BiMnVO5 (P-1), neutral Mn vacancy, Mn-rich by r2SCAN+U -> change in net magnetic moment 5 Bohr magnetons
monoclinic AgCrF4(10-1) (#14), top layer F, then F and AgCr by r2SCAN+U -> outward displacement of the outermost F atoms relative to the slab centre -0.08 angstrom
triclinic V9Te8(100) (#1), top layer 2 Te, then V, from the bulk band edges by DFT-HSE06 -> electron affinity (EA) 4.90 eV
cubic Zr4CN3(210) (#221), top layer ZrC (out of Zr2CN), then Zr2N2 by DFT-r2SCAN -> WF 2.92 eV
Zn0.2Mg1.8PN3 (Cmc21), random alloy by DFT-r2SCAN -> average nearest-neighbor distance d(Zn–N) 2.06 angstrom, average nearest-neighbor distance d(Mg–N) 2.09 angstrom
rhombohedral LiScS2(0001) (#166), top layer a half layer of Li, then S by DFT-r2SCAN -> outward displacement of the outermost Li atoms relative to the slab centre -0.60 angstrom
CoRhMnGe (#225), random substitutional alloy by DFT-r2SCAN -> average nearest-neighbor distance d(Co–Mn) 2.52 angstrom, average nearest-neighbor distance d(Co–Ge) 2.52 angstrom, average nearest-neighbor distance d(Rh–Mn) 2.58 angstrom, average nearest-neighbor distance d(Rh–Ge) 2.57 angstrom
trigonal Na2(NH3)2B12H12(0001) (#164), top layer 3 H, then N and 3 H, from the bulk band edges by r2SCAN+rVV10 -> electron affinity (EA) -0.03 eV
orthorhombic Ba2AgSi3 (#70), aluminum dopant on a silicon site (Al_Si), site 32h at 0.11 0.3 0.88, in the growth that favours it most by r2SCAN with HSE06 band edges -> formation energy (charge 0, Fermi level at VBM) 0.50 eV, formation energy (charge -1, Fermi level at VBM) 0.51 eV
orthorhombic ordered Mg0.5Cd0.5Te (#26), cadmium vacancy defect (Vac_Cd) by r2SCAN+rVV10 with HSE06 band edges (remark: further charges may be stable) -> no. of unpaired e⁻ (charge +2) 0.00, no. of unpaired e⁻ (charge -1) 1, no. of unpaired e⁻ (charge -2) 0.00
tau-Co20Al3B6(111), top layer Co, then Co6Al by DFT-r2SCAN -> WF 4.78 eV
hexagonal Y3Ir2PdSn3(10-10) (#189), top layer Sn, then Ir by DFT-r2SCAN -> WF 4.48 eV